At the RPBE on r2SCAN geometries level, slip by 1/2[11̄0] on the (111) plane in nickel disilicide (space group Fm3̄m) (narrowly spaced planes, interplanar spacing 0.78 Å) (remark: not checked against measurements) shows an unstable stacking fault energy γ_usf with relaxation only normal to the slip plane of 1924 mJ/m².
According to PBEsol on r2SCAN geometries, slip by 1/2[11̄0] on the (111) plane in germanium (space group Fd3̄m) (shuffle-type slip, both in-plane axes shortened by 2%) (remark: not checked against measurements) has an unstable stacking fault energy γ_usf with relaxation only normal to the slip plane of 1099 mJ/m².